1. a-InGaZnO$_4$ (cooling rate 3 K/ps), O atom (bonded to 2 In and 1 Ga; to 2 In, 1 Ga and 1 Zn without the defect; 2.49 Å from the defect) at an O vacancy (charge +2; the missing O was bonded to 1 In, 2 Ga and 1 Zn; nearest metals In at 2.2 Å, Zn at 2.4 Å, Ga at 2.5 Å, Ga at 2.8 Å and In at 3.1 Å): LAK on r2SCAN geometries (remark: such values missed their lab check; a learned potential made the glass) ¹⁷O QCC (C_Q) 4.42 MHz